Computed values

The point defect Vac_Te in zinc telluride (#216) (net spin moment: 0 μB for charge +2, 1 μB for charge +1) was studied in HISS (remark: one charge is never the lowest (negative U); one vibration describes it poorly; other motions may carry the capture; such barriers missed their lab check, and real ones can be far lower), where its ΔE_b for e⁻ capture (Marcus), initial charge state +2 equals 0.00 eV. an interfacial N dangling bond backed by two Si and one Ga, with H added, in Si3N4 on the polar faces of GaN (1.1 Å deep in a-Si3N4 on Ga-face GaN (0001), interface 1) was studied in r2SCAN (remark: one site in one model; a lower structure may be missing; not checked against measurements), where its H binding energy (positive if bound) relative to interstitial H 1.8 Å into amorphous Si3N4, Fermi level at mid-gap of GaN equals 0.01 eV and its H dissociation energy to an interstitial site 1.8 Å into a-Si3N4, E_F at the GaN CBM (positive if bound) equals 0.01 eV. An In atom (neighbours O at 2.02, 2.10, 2.11, 2.12 and 2.33 Å; nearest metal In at 3.09 Å; 4.46 Å from the defect) at an O vacancy (charge +1; the missing O was bonded to 3 In; nearest metals In at 2.2 Å, In at 2.3 Å, In at 2.8 Å, Zn at 3.6 Å and In at 3.7 Å) in amorphous multicomponent oxide with In, Ga and Zn cations in a mole ratio of 10:1:1 was studied in LAK on r2SCAN geometries (remark: not checked against measurements; a learned potential made the glass; it may ionize in a larger cell; the isotropic part lacks core polarization; this form is never the stable one in HSE06), where its isotropic hyperfine interaction with the indium-115 nucleus equals 78.2 MHz, its ¹¹⁵In A-tensor principal value (smallest by absolute value) equals 74.0 MHz, its intermediate-magnitude principal value of the ¹¹⁵In hyperfine tensor equals 74.6 MHz and its principal hyperfine parameter A_ii of ¹¹⁵In (largest in magnitude) equals 86.1 MHz. Within DD-r2SCAN, the N_O–H_i pair in indium gallium zinc oxide (#10) (cation-ordered structure, O site coordinated by 2 Ga + 2 Zn, average distance 2.03 Å, total magnetic moment 1 μB for q = +3 and 0 μB for q = +2, metastable configuration for q = +2) (remark: one charge is never the lowest (negative U); the pair isn't bound at some charges) is found to have a configuration coordinate displacement ΔQ for the +3/+2 transition of 4.00 amu^½ Å and a peak atomic displacement for the +3/+2 charge-state pair of 0.31 Å. Within r2SCAN+rVV10, a surface O atom (bonded to 2 Ir, and to C of the adsorbate; 0.4 Å above the adsorbate-free surface's top heavy atom) beside intact adsorbed CpH on 0.25 ML O(fcc)/Ir(111)-(2×2) (adsorbate coverage of 0.98 per nm²) (remark: a bond of the surface opens) is found to have a shortest O–Ir bond length of 2.09 Å, a maximum bond distance r_max(O–Ir) of 2.21 Å and an interatomic distance of the O-C bond (substrate to adsorbate) of 1.43 Å. Within binary-encounter-Bethe (BEB) theory on G0W0 levels//ωB97X-D3(BJ), gaseous SiH3(OAc) (name: (acetato)silane) (remark: this method missed its lab check) is found to have a maximum total ionisation cross section by electron impact of 11.7 Å². The Hf_Si–N_O pair in quartz (silicon dioxide) (#154) (charge +1, spin 1, about C1 symmetry, nucleus: O with 1 Si at 1.61 Å and 1 Hf at 1.91 Å, 2.78 Å from the atom with the most spin) was studied in r2SCAN on HSE06 geometries (remark: in a test radical the isotropic part was over 25% off the all-electron value), where its ¹⁷O isotropic hyperfine coupling constant equals -5.85 MHz and its anisotropic ¹⁷O hyperfine coupling constant b (A∥ = a + 2b) equals -2.22 MHz. Within r2SCAN, the B_Ga–Sn_Ga pair in zinc-blende gallium(III) arsenide (#216) (q = +1) is found to have a q_Bader(As) for one atom 1.4 Å from the defect center of -0.53 e, an average net Bader charge of 2 arsenic atoms at a distance of 2.9 Å from the defect centre of -0.53 e, an average net Bader charge of 2 arsenic atoms at a distance of 3.3 Å from the defect centre of -0.66 e, a q_Bader(Ga) for one atom 3.4 Å from the defect center of 0.66 e, a q_Bader(As) for one atom 3.9 Å from the defect center of -0.53 e and an average net Bader charge of 2 gallium atoms at a distance of 4.4 Å from the defect centre of 0.66 e. Within B2GP-PLYP-D3(BJ)//ωB97X-D3(BJ), gaseous VO(OEt)3 (name: triethoxooxovanadium) (remark: not checked against measurements; spin-contaminated) is found to have an IP_vert of 9.95 eV. Within harmonic transition-state theory on RPBE//rev-vdW-DF2, the decomposition of Co(CH2CHCH2)(CO)3* to Co(CH2CHCH2)(CO)2* + CO* on Si-terminated CoSi2(111) with an overlayer of 16.1 Si atoms nm⁻² (surface cell area 1.49 nm²) (remark: the barrier may be too high, as the path starts above the reactants' lowest state; only an estimate, as no saddle converged; may be too fast, as any rise to the separated fragments isn't counted) is found to have a decadic logarithm of the forward rate coefficient in s⁻¹ at 200 °C of 2.3, a decadic logarithm of the forward rate coefficient in s⁻¹ at 300 °C of 4.5, a decadic logarithm of the forward rate coefficient in s⁻¹ at 400 °C of 6.0 and a reactive sticking coefficient at 300 °C (log10) of -13.8. A C atom (bonded to 3 H and N; one of 8 alike) of intact adsorbed Zr(NMe2)4 on adsorbate-free Cu (111) facet (adsorbate coverage of 0.67 per nm²) was studied in RPBE ΔSCF on r2SCAN+rVV10 geometries (remark: its lab check passed, but had no case like this), where its C 1s binding energy (referenced to the Fermi level, calibrated to one measured line) equals 285.55 eV. the gas-phase dissociative ionization e⁻ + WO2(OtBu)2 → WO(OtBu)2 + O⁺ + 2 e⁻ was studied in PBE0-D3(BJ)//ωB97X-D3(BJ) (remark: not checked against measurements), where its thermochemical onset at 0 K equals 20.78 eV.